First-principles data

Ca8As5Se [I-4]
functional: MVS
density of states within about 0.4 eV of the Fermi level: 0.489 states/eV per atom

Ti2NbTeSe5 [#8]
functional: HSE06 hybrid DFT
density of states within about 0.4 eV of the Fermi level: 0.367 states/eV per atom

CuNi2TeO6 [R3], Li substituting for Cu, 1 in 4
functional: DFT (PBEsol)
density of states within about 0.4 eV of the Fermi level: 0.426 states/eV per atom
spin polarisation near the Fermi level: -55.97 %
net spin moment of the cell: 4 μB
largest spin moment on one atom: 1.407 μB

Ga2Zr5C3 [#12], Ta at the Zr position (site 1 of 3), site fraction 1/15
functional: SG4
density of states within about 0.4 eV of the Fermi level: 0.330 states/eV per atom

HgCu2GeSe3Te [#8], Si at the Ge position, site fraction 1/4
functional: vdW-DF3-opt2
density of states within about 0.4 eV of the Fermi level: 0.159 states/eV per atom

B2 RuV [#221]
functional: HSE12
density of states within about 0.4 eV of the Fermi level: 1.042 states/eV per atom

Hf6VAs2 [P31m], Ta substituting for Hf (12-fold site), 1 in 18
functional: r2SCAN meta-GGA
density of states within about 0.4 eV of the Fermi level: 0.694 states/eV per atom

W3TaSe7Te [#156], neutral W vacancy (site 3 of 3), simulation box of 48 atoms
functional: OFR2
density of states within about 0.4 eV of the Fermi level: 0.446 states/eV per atom

PtRh3 [#194], neutral Rh antisite on the Pt site, simulation box of 24 atoms
functional: r2SCAN meta-GGA
density of states within about 0.4 eV of the Fermi level: 1.760 states/eV per atom

ScPt2Sn [P63/mmc], Zn substituting for Sn, 1 in 8
functional: r2SCAN+SOC
density of states within about 0.4 eV of the Fermi level: 0.437 states/eV per atom

B11 TiAu [P4/nmm], Cu substituting for Au, 1 in 16
functional: HSE06 hybrid DFT
density of states within about 0.4 eV of the Fermi level: 0.386 states/eV per atom

hexagonal TiB2, Cr at the Ti position, 25% Cr doping
functional: r2SCAN meta-GGA
density of states within about 0.4 eV of the Fermi level: 0.209 states/eV per atom
spin polarisation near the Fermi level: 27.77 %
net spin moment of the cell: 1.903 μB
largest spin moment on one atom: 2.049 μB